| crystal | symmetry | case | functional | result |
|---|---|---|---|---|
| CMo$_2$ | Pbcn | S interstitial defect, competing low-energy geometry, S_C plus the kicked-out C in an off-lattice position, S coordination: 6 Mo + 1 C, d(S–nearest ideal C site) = 0.47 Å | r2SCAN | Bader charge on S -1.11 e; V$_{Bader}$(S) 13.9 Å^3 |
| 4H-CSi | P6$_3$mc | defect pair of S replacing C and S replacing C, 4H polytype, charge 0, on the C site with 4 Si at 1.89 Å and the C site with 4 Si at 1.88 to 1.90 Å, atom: S with 4 Si at 2.12 to 2.43 Å, part of the defect | r2SCAN | ground-state partial charge on sulfur from Bader analysis -1.58 e |